DFT results

Task: estimate the r2SCAN+rVV10 result for orthorhombic MoO3(100) covered by α-CaF2(110).
Answer: work of separation 0.316 J/m^2, minimum interfacial distance 2.56 Å and interfacial dipole energy 0.254 eV

Q: What does r2SCAN+rVV10 give for C2/m BaBiO3(001) on 4H SiC(0001)A?
A: The work of separation is 3.39 J/m^2, the minimum interfacial distance is 1.60 Å and the interfacial dipole energy is -0.0704 eV.

Q: What does r2SCAN+rVV10 give for orthorhombic Rb2PtS2(001) covered by cubic ZrN(100) (remark: this method failed a lab check: work of separation)?
A: The work of separation is 0.374 J/m^2.

Q: What does r2SCAN+rVV10 give for orthorhombic Ba3P4(100) covered by fcc Cu(110) (remark: this method failed a lab check: work of separation)?
A: The work of separation is 1.70 J/m^2.

Q: What does r2SCAN+rVV10 give for tetragonal CuInS2(101) covered by tetragonal Cu2ZnGeSe4(101)?
A: The work of separation is 1.51 J/m^2, the minimum interfacial distance is 2.26 Å and the interfacial dipole energy is 0.294 eV.

Task: estimate the r2SCAN+rVV10 result for P63/mmc Be(0001) on P42/mnm GeO2(100) (remark: this method failed a lab check: work of separation).
Answer: work of separation 2.79 J/m^2

Task: estimate the r2SCAN+rVV10 result for hexagonal GaS(0001) covered by rhombohedral RbSmS2(0001).
Answer: work of separation 0.184 J/m^2, minimum interfacial distance 3.42 Å and interfacial dipole energy -1.93 eV

Task: estimate the r2SCAN+rVV10 result for cubic TaN(100) covered by orthorhombic WTe2(001), coincidence cell 2.
Answer: work of separation 1.18 J/m^2, minimum interfacial distance 2.77 Å and contact potential Vc 1.61 eV

Q: What does r2SCAN+rVV10 give for orthorhombic SrCaSi(001) covered by hexagonal Zr(0001) (remark: this method failed a lab check: work of separation)?
A: The work of separation is 1.73 J/m^2.

Task: estimate the r2SCAN+rVV10 result for C2/c CaAl4O7(100) on P6322 BaAl2O4(10-10), fit 2.
Answer: work of separation 2.19 J/m^2, minimum interfacial distance 1.74 Å and interfacial dipole energy -0.632 eV

Q: What does r2SCAN+rVV10 give for cubic TaN(100) covered by cubic Ir3Ge7(100)?
A: The work of separation is 2.21 J/m^2, the minimum interfacial distance is 2.36 Å and the contact potential Vc is 1.86 eV.

Task: estimate the r2SCAN+rVV10 result for FeSi-type PdGa(110) covered by cubic ScPd3(110).
Answer: work of separation 3.60 J/m^2, minimum interfacial distance 2.46 Å and contact potential Vc 0.106 eV

Task: estimate the r2SCAN+rVV10 result for the interface between In(101) and HfO2(−111) (baddeleyite structure) (remark: this method failed a lab check: a work of adhesion's change between two substrates).
Answer: work of separation 0.580 J/m^2, W_adh (upper limit 2 × metal surface energy) 0.584 J/m^2 and Young's contact angle 82.5 °

Q: What does r2SCAN+rVV10 give for Fm-3m Rb2Se(111) on P63/mmc MoTe2(0001)?
A: The work of separation is 0.217 J/m^2, the minimum interfacial distance is 3.59 Å and the interfacial dipole energy is -1.32 eV.

Q: What does r2SCAN+rVV10 give for Fm-3m Al(100) on Cmcm Pd3Te2(110)?
A: The work of separation is 2.86 J/m^2, the minimum interfacial distance is 2.41 Å and the contact potential Vc is -0.691 eV.

Q: What does r2SCAN+rVV10 give for Pm-3n Nb3Ge(110) on Pnma CaTiO3(100) (remark: this method failed a lab check: work of separation)?
A: The work of separation is 2.29 J/m^2.

Q: What does r2SCAN+rVV10 give for orthorhombic SrSnO3(010) covered by tetragonal Ba2CaWO6(001)?
A: The work of separation is 2.84 J/m^2, the minimum interfacial distance is 2.00 Å and the interfacial dipole energy is -2.23 eV.

Task: estimate the r2SCAN+rVV10 result for Pbam Bi2Al4O9(010) on P42/mnm ZnF2(100).
Answer: work of separation 0.585 J/m^2, minimum interfacial distance 2.01 Å and interfacial dipole energy -2.34 eV

Q: What does r2SCAN+rVV10 give for P-3m1 Ag2BaS2(0001) on R-3m GeSb2Te4(0001)?
A: The work of separation is 0.558 J/m^2, the minimum interfacial distance is 2.83 Å and the interfacial dipole energy is 0.441 eV.

Q: What does r2SCAN+rVV10 give for L12 Ni3Si(110) covered by body-centered cubic Li(110), coincidence cell 3?
A: The work of separation is 2.59 J/m^2, the minimum interfacial distance is 2.45 Å and the contact potential Vc is -1.16 eV.

Task: estimate the r2SCAN+rVV10 result for fcc Cu(100) covered by tetragonal PdHg(101), coincidence cell 2.
Answer: work of separation 2.77 J/m^2, minimum interfacial distance 2.57 Å and contact potential Vc 0.118 eV

Q: What does r2SCAN+rVV10 give for rhombohedral KErS2(10-11) covered by tetragonal SnO2(100)?
A: The work of separation is 0.678 J/m^2, the minimum interfacial distance is 2.29 Å and the interfacial dipole energy is 2.57 eV.

Q: What does r2SCAN+rVV10 give for orthorhombic InGaN2(010) [wurtzite (10-10)] covered by CaF2-type NiSi2(111) (remark: this method failed a lab check: work of separation)?
A: The work of separation is 2.46 J/m^2.

Q: What does r2SCAN+rVV10 give for hexagonal MoSe2(0001) covered by tetragonal PrSF(001)?
A: The work of separation is 0.302 J/m^2, the minimum interfacial distance is 3.55 Å and the interfacial dipole energy is 0.0431 eV.